[MACE-MPA-0 (machine-learned potential)] Cr1 Nb1 Se4, sheet, biaxial in-plane strain ε = -1.2%: elastic strain energy = 1.509 meV/atom, average in-plane stress (tensile positive) = -0.603 N/m
[SevenNet-0 (machine-learned potential)] Ba1 Nb2 O6 Sn1 (P4/mmm, #123), (001)-plane biaxial strain: -1%: elastic strain energy = 2.908 meV/atom, mean biaxial stress (tension positive) = -3.371 GPa